DFT results

crystal	system	method	remark	result
HCl/Ni(111)	-	detailed balance with unit sticking on rev-vdW-DF2	this method missed its lab check on binding energies	log10 k_des (s⁻¹) at 200 °C 11.3; log10 k_des (s⁻¹) at 300 °C 11.6; log10 k_des (s⁻¹) at 400 °C 11.8
gas-phase reaction Al(N(CH3)2)2(MeCp) → Al(MeCp) + CH3N(CH3)N(CH3)CH3	-	PBE0-D3(BJ)	not checked against measurements	298 K enthalpy of reaction 259.4 kJ/mol; reaction entropy change, ΔSr, at 298 K and 1 bar 157 J/(mol K)
N vacancy near the interface of SiO₂ on Si₃N₄	layer: amorphous Si₃N₄, distance from interface 2: 6.2 Å, bonded atoms: 3 Si	HSE06 hybrid DFT	one site in one model; this method missed its lab check	(-1/-3) charge transition level above the VBM of amorphous SiO₂ 5.59 eV; EC − Et (-1/-3, a-SiO₂) 1.88 eV
4H-SiC	Ti at an interstitial site, 4H polytype, charge +2, spin 1, about C3v symmetry, nucleus: C with 4 Si at 1.78 to 1.90 Å, 3.99 Å from the atom with the most spin, mean of 3 alike	PBEsol on HSE06 geometries	-	isotropic HFCC for ¹³C 5.06 MHz; ¹³C anisotropic hyperfine parameter b (A∥ = a + 2b) 0.72 MHz; atomic spin population (Voronoi partitioning) 0.009 electrons
MoI adsorbed on Si-terminated tetragonal MoSi2(112)	-	rev-vdW-DF2	-	net Bader charge of the adsorbate -0.04 e; ΔWF on adsorption, 1.24 nm² per adsorbate 0.26 eV; highest harmonic vibrational frequency of the adsorbate 261 cm⁻¹
GaAs(110) surface without adsorbates	reaction AsH3(g) → AsH2* + H* (dissociative adsorption; AsH2 goes to the Ga atom and H to the As atom) at two top atoms that surface each other across a trough (bare Ga and bare As), 1.35 nm² supercell	rev-vdW-DF2//r2SCAN+rVV10	r2SCAN+rVV10 missed its lab check on barriers	activation barrier relative to the adsorbed state 0.42 eV; ETS relative to separated reactants -0.08 eV; barrier for the reverse reaction 0.24 eV
loss of OH from YO(OH) to give YO in the gas phase	-	B2GP-PLYP-D3(BJ)//ωB97X-D3(BJ)	not checked against measurements	bond cleavage energy at 0 K 4.54 eV
SiMe3(NEt2) adsorbed on bare RuO2(110)	coverage 0.85 per nm², reacted: split into SiC6H16N (on O) and CH3 (on Ru), 1 Si-C bond opened	r2SCAN+rVV10	this method missed its lab check; the slab's magnetism is unchecked; the slab's magnetism is probably much exaggerated; other products may be lower	reactive chemisorption energy, gas-phase reference (negative = exothermic) -2.97 eV
gas-phase DEA reaction SbOF₂ + e⁻ → SbOF + F⁻	-	ωB97M-V//ωB97X-D3(BJ)	not checked against measurements	thermochemical threshold at 0 K -0.26 eV
gaseous ReOF5	name: pentafluorooxorhenium	binary-encounter-Bethe (BEB) theory on Hartree-Fock orbitals with an ωB97M-V threshold	not checked against measurements; Hartree-Fock's electronic state may differ from DFT's	total cross section for ionization by electron impact at 15 eV 0.0282 Å²; total cross section for ionization by electron impact at 20 eV 0.555 Å²; total cross section for ionization by electron impact at 30 eV 3.15 Å²; total cross section for ionization by electron impact at 50 eV 6.42 Å²; total cross section for ionization by electron impact at 70 eV 7.96 Å²; total cross section for ionization by electron impact at 100 eV 8.84 Å²
gaseous BCl(NH2)	name: amidochloroboron	ωB97X-D3(BJ)	-	zero-point vibrational energy (ZPVE) 0.832 eV; harmonic frequency of the softest vibrational mode 339 cm⁻¹; highest harmonic vibrational frequency 3706 cm⁻¹
clean (0001)-oriented α-Al₂O₃ surface	surface Al atom (bonded to 3 O, and to N of the adsorbate; 0.4 Å above the adsorbate-free surface's top heavy atom) beside intact adsorbed SiH2(NEt2)2, at a coverage of 0.73/nm²	PBEsol ΔSCF on r2SCAN+rVV10 geometries	its lab check passed, but had no case like this; partly dissociated, with a bond stretched by over 18%; its calibration, in a metal, may not carry over	BE(Al 2p3/2) relative to E_vac of the surface prior to adsorption (single-line experimental calibration) 78.22 eV
the gas-phase dissociation W(PF3)⁻ → W + PF3⁻	-	ωB97M-V//ωB97X-D3(BJ)	not checked against measurements; includes a large, rough spin-orbit shift; a ground state's spin is unsure	dissociation energy at 0 K 2.73 eV
dried amorphous SiO2, with strained, exposed Si and 1.4 free OH per nm²	surface O atom (bonded to H and Si, and to Hf of the adsorbate; 0.3 Å below the adsorbate-free surface's top heavy atom) beside intact adsorbed HfBr4, coverage 0.69 per nm²	r2SCAN+rVV10	one small patch, and a learned potential made the glass; the surface is metastable, as it has a lower form; at best metastable, as a reacted form is lower	O–H bond length 0.97 Å; O–Si bond length 1.68 Å; O–Hf(ads) bond length 2.29 Å
OH-terminated m-ZrO₂(-111) (4.5 bridging OH nm⁻²)	C atom (bonded to 3 H and Si; one of 3 alike) of intact adsorbed SiMe3(NMe2), at a coverage of 0.75/nm²	r2SCAN+rVV10	a bond of the surface opens	C–H bond length 1.09 Å; C–Si bond length 1.87 Å; perpendicular height above the outermost heavy atom of the adsorbate-free substrate 2.1 Å
Ca-doped polar orthorhombic Hf₀.₅Zr₀.₅O₂ (Pca2₁) with Ca on 3.12% of cation sites and charge-compensating vacancies on 1.56% of O sites	(001) film with εxx = εyy = +1% in the film plane, one Zr₁₆Hf₁₅CaO₆₃ SQS supercell, all polar units switched together via the tetragonal phase	r2SCAN+rVV10	the tetragonal structure is no minimum here, so the path may pass by others	volume per cation at the transition state 34.23 Å3; calculated bandgap energy (at the transition state) 4.30 eV